{"compound": "a-InGaZnO₄ (low density, 5.53 g/cc)", "system": "O atom (bonded to 2 In and 1 Ga; 2.63 Å from the defect) at interstitial H (charge -1; as a hydroxyl; nearest metals Zn at 2.4 Å, Zn at 2.5 Å, Zn at 2.6 Å, In at 3.3 Å and Ga at 3.4 Å)", "method": "LAK on r2SCAN geometries", "remark": "such values missed their lab check; a learned potential made the glass; it may ionize in a larger cell; metals trap two of the electrons, and in HSE06 such forms are almost never as stable as charge +1; includes a lasting rearrangement of the glass", "¹⁷O quadrupole coupling constant (C_Q) [MHz]": 4.51}
{"compound": "amorphous indium gallium zinc oxide with an atomic ratio of In:Ga:Zn = 3:1:2", "system": "O atom (bonded to 2 In, 1 Ga and 1 Zn at 1.88 to 2.16 Å), defect-free, quenched sample 2", "method": "LAK on r2SCAN geometries", "remark": "such values missed their lab check; a learned potential made the glass", "¹⁷O quadrupole coupling constant (C_Q) [MHz]": 2.81}
{"compound": "amorphous indium gallium zinc oxide with an atomic ratio of In:Ga:Zn = 4:1:1", "system": "O atom (bonded to 2 In and 2 Zn; 2.66 Å from the defect) at an O vacancy holding one H (charge +1; as H on metal; the missing O was bonded to 2 In, 1 Ga and 1 Zn; nearest metals Ga at 2.0 Å, Zn at 2.2 Å, In at 2.4 Å, In at 2.6 Å and In at 2.8 Å)", "method": "LAK on r2SCAN geometries", "remark": "such values missed their lab check; a learned potential made the glass", "¹⁷O quadrupole coupling constant (C_Q) [MHz]": 2.76}
{"compound": "amorphous indium gallium zinc oxide with an atomic ratio of In:Ga:Zn = 2:2:1", "system": "O atom (bonded to 2 In, 1 Ga and 1 Zn at 1.88 to 2.36 Å), defect-free, quenched sample 2", "method": "HSE06 on r2SCAN geometries", "remark": "such values missed their lab check; a learned potential made the glass", "¹⁷O quadrupole coupling constant (C_Q) [MHz]": -2.65}
{"compound": "amorphous indium gallium zinc oxide with an atomic ratio of In:Ga:Zn = 2:1:3", "system": "O atom (bonded to 1 In, 1 Ga and 2 Zn; 2.58 Å from the defect) at interstitial H (charge -1; as H on metal; nearest metals Zn at 1.6 Å, Zn at 1.9 Å, Zn at 2.8 Å, Zn at 3.0 Å and In at 3.1 Å)", "method": "HSE06 on r2SCAN geometries", "remark": "such values missed their lab check; a learned potential made the glass; the structure isn't a minimum in HSE06; usually not the lowest form at this charge", "¹⁷O quadrupole coupling constant (C_Q) [MHz]": 2.52}
{"compound": "amorphous In-Ga-Zn oxide (In:Ga:Zn = 2:1:2)", "system": "O atom (bonded to 2 In and 1 Zn; 3.93 Å from the defect) at an O vacancy (charge 0; the missing O was bonded to 2 In and 2 Zn; nearest metals In at 2.0 Å, In at 2.2 Å, Zn at 2.6 Å, Zn at 3.1 Å and In at 3.7 Å)", "method": "r²SCAN", "remark": "such values missed their lab check; a learned potential made the glass; it may ionize in a larger cell; the sign means little, as η is near 1", "¹⁷O quadrupole coupling constant (C_Q) [MHz]": 3.15, "electric-field-gradient (EFG) asymmetry η": 1}
{"compound": "amorphous indium gallium zinc oxide with an atomic ratio of In:Ga:Zn = 2:1:1", "system": "O atom (bonded to 3 In and 1 Ga; 3.29 Å from the defect) at an O vacancy holding two H (charge +2; as one H on metal and a hydroxyl; the missing O was bonded to 3 In and 1 Zn; nearest metals Zn at 1.8 Å, In at 2.1 Å, In at 2.4 Å, In at 2.4 Å and Ga at 3.8 Å)", "method": "r²SCAN", "remark": "such values missed their lab check; a learned potential made the glass", "¹⁷O quadrupole coupling constant (C_Q) [MHz]": -3.46, "electric-field-gradient (EFG) asymmetry η": 0.51}
{"compound": "indium gallium oxide (amorphous, 1 In per 1 Ga)", "system": "O atom (bonded to 2 In and 1 Ga at 1.83 to 2.13 Å), defect-free, quenched sample 2", "method": "LAK on r2SCAN geometries", "remark": "such values missed their lab check; a learned potential made the glass", "¹⁷O quadrupole coupling constant (C_Q) [MHz]": 5.17}
{"compound": "amorphous indium gallium zinc oxide with an atomic ratio of In:Ga:Zn = 1:2:1", "system": "O atom (bonded to 2 Ga and 2 Zn; 3.65 Å from the defect) at an O vacancy holding one H (charge -1; as H on metal; the missing O was bonded to 1 In, 2 Ga and 1 Zn; nearest metals Ga at 1.8 Å, In at 2.0 Å, In at 2.2 Å, Zn at 2.5 Å and In at 3.2 Å)", "method": "LAK on r2SCAN geometries", "remark": "such values missed their lab check; a learned potential made the glass; the structure isn't a minimum in HSE06; metals trap two of the electrons, and in HSE06 such forms are almost never as stable as charge +1; the sign means little, as η is near 1", "¹⁷O quadrupole coupling constant (C_Q) [MHz]": 3.58}
{"compound": "amorphous Ga-Zn oxide (Ga:Zn = 5:1)", "system": "O atom (bonded to 3 Ga; 3.54 Å from the defect) at an O vacancy holding one H (charge -1; as H on metal; the missing O was bonded to 3 Ga; nearest metals Ga at 1.5 Å, Ga at 1.7 Å, Ga at 2.1 Å, Ga at 3.2 Å and Ga at 3.4 Å)", "method": "r²SCAN", "remark": "such values missed their lab check; a learned potential made the glass; metals trap two of the electrons, and in HSE06 such forms are almost never as stable as charge +1", "¹⁷O quadrupole coupling constant (C_Q) [MHz]": 6.29, "electric-field-gradient (EFG) asymmetry η": 0.23}
{"compound": "amorphous indium gallium zinc oxide with an atomic ratio of In:Ga:Zn = 5:1:6", "system": "O atom (bonded to 2 In and 2 Zn at 1.90 to 2.25 Å), defect-free, quenched sample 4", "method": "LAK on r2SCAN geometries", "remark": "such values missed their lab check; a learned potential made the glass", "¹⁷O quadrupole coupling constant (C_Q) [MHz]": -2.47}
{"compound": "amorphous indium gallium zinc oxide with an atomic ratio of In:Ga:Zn = 10:1:1", "system": "O atom (bonded to 2 Ga and 1 Zn; 3.27 Å from the defect) at an O vacancy holding one H (charge +1; as H on metal; the missing O was bonded to 2 In, 1 Ga and 1 Zn; nearest metals In at 2.1 Å, Zn at 2.2 Å, In at 2.2 Å, Ga at 2.4 Å and In at 3.6 Å)", "method": "LAK on r2SCAN geometries", "remark": "such values missed their lab check; a learned potential made the glass", "¹⁷O quadrupole coupling constant (C_Q) [MHz]": 4.07}